{"formula": "three-coordinated Si defect (2 × Si, 1 × O neighbors) near the interface of Si(001) with HfO2", "case": "0.4 Å into the Si from interface 1, the upper (001) face of Si against HfO2, total charge 0, reaction: Si• + H2S → Si-SH + H", "xc": "HISS", "remark": "one path at one site in one model; the bonds that change differ from those named; the released atom ends up bonded, not free; not checked against measurements", "energy of the transition state relative to the neutral dangling bond alone and H2S in the gas [eV]": 0.87, "energy of the final state relative to the neutral dangling bond alone and H2S in the gas [eV]": 0.38}
{"formula": "Si dangling bond (two O neighbors and one Si neighbor) near the interface between SiO2 and Si0.75Ge0.25(110) pseudomorphically strained to Si", "case": "1.4 Å into the amorphous SiO2 from interface 1, total charge 0, reaction: Si• + H2S → Si-SH + H", "xc": "LC-ωPBE", "remark": "one path at one site in one model; the bonds that change differ from those named; the released atom ends up bonded, not free; an end point may not be fully relaxed; more than one step, with one saddle converged; not checked against measurements", "energy of the transition state relative to the neutral dangling bond alone and H2S in the gas [eV]": 1.10}